Compound; Space group; Case; Functional; Remark; Result
a regular Si-Si bond near the interface of SiO2 on Si0.75Ge0.25(001) strained to Si; -; 1.6 Å into the Si0.75Ge0.25 from interface 1, total charge 0, reaction: Si-Si + HF → Si-F + H-Si; HSE06; "one path at one site in one model; not checked against measurements"; "ΔEIS vs. neutral site + HF(g) -0.16 eV; apparent reaction barrier measured from the isolated neutral site and gaseous HF 1.98 eV"
dissociation of adsorbed CCHO into adsorbed CCO and H on Mo(321); -; -; optB88-vdW//rev-vdW-DF2; the same calculation in rev-vdW-DF2 missed its lab check; reaction barrier measured from the adsorbed reactant 0.90 eV
tetragonal lithium rhodium silicide (LiRh2Si2); P4/mbm; r2SCAN structure; LAK + Boltzmann transport with a constant mean free path; "the same calculation in r2SCAN missed its lab check; the mean Hall coefficient's sign depends on the scattering that is assumed"; "normal Hall coefficient at 295 K (low field along a, negative for n-type conduction) 1.89 ×10⁻¹⁰ m³/C; 295 K low-field ordinary Hall coefficient (B along c, electrons negative, holes positive) -3.21 ×10⁻¹⁰ m³/C; ordinary Hall coefficient R0 in the weak-field limit at 295 K, averaged over directions (negative for electron-like carriers) 0.190 ×10⁻¹⁰ m³/C"
trigonal Ni-Ga compound Ni2Ga3; P-3m1; r2SCAN structure; PBEsol + Boltzmann transport with a constant mean free path; not checked against measurements; "[ρ(B) − ρ(0)]/ρ(0) (orbital, B ⊥ J, mean of three axes, Bλ = 100 T nm) 0.79 %; [ρ(B) − ρ(0)]/ρ(0) (orbital, B ⊥ J, mean of three axes, Bλ = 1000 T nm) 26 %; three-axis-averaged longitudinal orbital magnetoresistance at Bλ = 100 T·nm 0.36 %; three-axis-averaged longitudinal orbital magnetoresistance at Bλ = 1000 T·nm 7.8 %"
H-decorated (21-31) twin boundary of hcp-Ru; -; interstitial, 3.21 solute atoms per nm²; PBEsol + Landauer transport; "the same calculation in r2SCAN missed its lab check on pure metals' clean boundaries; may not be converged"; "ΔγGB (specific resistance change from the clean GB) 0.006 fΩ m²; resistance-area product 0.773 fΩ m²; mean probability of electron backscattering at the interface 53.8 %; area-normalised Landauer conductance, G/A 0.6962 ×10¹⁵ S/m²"
cobalt–silver neutral-atom pair in isolation; -; lowest electronic state found, the interaction energy over the bare nuclei's repulsion; scalar-relativistic r²SCAN; not checked against measurements; "screening function at r = 0.7 Å 0.0221; screening function at r = 0.8 Å 0.0148; screening function at r = 0.9 Å 0.0103"
formation of cyclo[CCHCH2CHCHCH]* and H* from cyclo[CCHCH2CH2CHCH]* on the Co(0001) facet; -; -; rev-vdW-DF2; -; "C-H separation at the saddle point for the dissociating bond 1.47 Å; ν_imag of the transition state (magnitude, slab frozen) 826 cm⁻¹; net Bader charge of the adsorbate at the transition state -0.72 e; ΔE_ZPE‡ for the forward reaction -0.14 eV"
Al(CH3)3(ads) → Al(CH3)2(ads) + CH3(ads) on θ-CuAl2(001) (Al-terminated, Cu precoverage 21.9 nm⁻²); -; 1.46 nm² cell; harmonic transition-state theory on RPBE//rev-vdW-DF2; "the layer has a lower arrangement that the search missed; the barrier may be too high, as the path starts above the reactants' lowest state; the surface itself rearranges; counts from the reactant's rearranged layer; the top may be too high, as its layer is in a higher form than the reactant's; the layer is metastable"; log10 of the reactive sticking probability at 300 °C -9.3